First-principles data

Q: What does EAM (force field) give for WCu8 in I4/mmm (remark: doubtful: it relaxed to a cell whose proportions differ from the given one's by over 8%)?
A: The lowest Γ-point phonon frequency excluding acoustic modes (imaginary reported as negative) is -31.39 1/cm.

Task: estimate the PBEsol result for Nb3Mn5Co3Al in P3m1.
Answer: lowest Γ-point phonon frequency excluding acoustic modes (imaginary reported as negative) 111.2 1/cm

Q: What does PET-OMat-S (machine-learned potential) give for K2VCl5Br in I4mm?
A: The lowest Γ-point phonon frequency excluding acoustic modes (imaginary reported as negative) is -32.07 1/cm.

Task: estimate the r²SCAN result for Be2Hf in P6/mmm.
Answer: lowest Γ-point phonon frequency excluding acoustic modes (imaginary reported as negative) 376.1 1/cm

Task: estimate the WC result for Li2HCl in R-3m.
Answer: lowest Γ-point phonon frequency excluding acoustic modes (imaginary reported as negative) 231.6 1/cm

Task: estimate the EAM (force field) result for AgCu8 in R-3.
Answer: lowest Γ-point phonon frequency excluding acoustic modes (imaginary reported as negative) 57.82 1/cm

Q: What does PBEsol give for WPd8 in I4/mmm?
A: The lowest Γ-point phonon frequency excluding acoustic modes (imaginary reported as negative) is 112.1 1/cm.

Q: What does MACE-MPA-0 (machine-learned potential) give for Rh4CoNiZn6 in I4/mmm?
A: The lowest Γ-point phonon frequency excluding acoustic modes (imaginary reported as negative) is 78.80 1/cm.

Task: estimate the PET-OMat-S (machine-learned potential) result for LiSeAsTe in Cm.
Answer: lowest Γ-point phonon frequency excluding acoustic modes (imaginary reported as negative) 28.74 1/cm

Task: estimate the HSE06 result for Cu2HfP2 in P-3m1.
Answer: lowest Γ-point phonon frequency excluding acoustic modes (imaginary reported as negative) 106.0 1/cm

Q: What does Stillinger-Weber (force field) give for Cd5HgSTe5 in Pmm2?
A: The lowest Γ-point phonon frequency excluding acoustic modes (imaginary reported as negative) is 32.78 1/cm.

Q: What does SevenNet-0 (machine-learned potential) give for CrPt2 in Cmcm?
A: The lowest Γ-point phonon frequency excluding acoustic modes (imaginary reported as negative) is 70.54 1/cm.